DFT results

According to RPBE, a LiPd₇(111) slab (Fm3̄m, no. 225) has a DFT (RPBE) adsorption energy for H* of -0.55 eV, a DFT (RPBE) adsorption energy for S* of -1.65 eV and a RPBE adsorption energy difference E_ads(H) − E_ads(S) of 1.10 eV.
At the RPBE level, the (10-10) surface of ZrFe3 (P63/mmc) shows a DFT (RPBE) adsorption energy for H* of -0.81 eV, a DFT (RPBE) adsorption energy for Cl* of -2.39 eV and a RPBE adsorption energy difference E_ads(H) − E_ads(Cl) of 1.57 eV.
At the RPBE level, a ZrNi₃Ge₂(100) slab (C2/m, no. 12) shows a DFT (RPBE) adsorption energy for H* of -0.69 eV, a DFT (RPBE) adsorption energy for Cl* of -1.74 eV and a RPBE adsorption energy difference E_ads(H) − E_ads(Cl) of 1.05 eV.
At the RPBE level, a Ta₂NbC₂(011̄5) slab (R3̄m, no. 166) (slab: large) shows a DFT (RPBE) adsorption energy for H* of -1.02 eV.
According to RPBE, an ErAgAs₂(102) slab (P4/nmm, no. 129) has a DFT (RPBE) adsorption energy for H* of 0.02 eV.
At the RPBE level, an InMo₃Se₃(101̄0) slab (P6₃/m, no. 176) (remark: relaxed again to a volume 13% larger than its try's) shows a DFT (RPBE) adsorption energy for H* of 0.57 eV.
According to RPBE, a SrMg₄Pd₂(100) slab (P4₂/mnm, no. 136) has a DFT (RPBE) adsorption energy for H* of -0.35 eV, a ΔE_ads(CO) at the RPBE level of -0.658 eV and an energy of adsorption of H minus that of CO using the Hammer–Hansen–Nørskov revised PBE (RPBE) functional of 0.31 eV.
At the RPBE level, a skutterudite-type NiSb₃(100) slab shows a DFT (RPBE) adsorption energy for H* of 0.19 eV, a ΔE_ads(OH) at the RPBE level of 0.25 eV and an energy of adsorption of H minus that of OH using the Hammer–Hansen–Nørskov revised PBE (RPBE) functional of -0.06 eV.